Computed values

crystal	system	functional	remark	E_f of the added N vs. N2 at 0 K (uncorrected) [eV]
shorted MIM capacitor with a wurtzite Al0.67Sc0.33N(0001) dielectric and Pt(111) electrodes	8 cation planes thick, ordered alloy with zigzag chains of the rarer cation, fcc Pt strained to fit the film, abrupt single-domain model, polarized from bottom to top, with one added N atom in the bottom electrode, one per 55 Å², neutral cell	LDA on r2SCAN+rVV10 geometries	not checked against measurements	0.51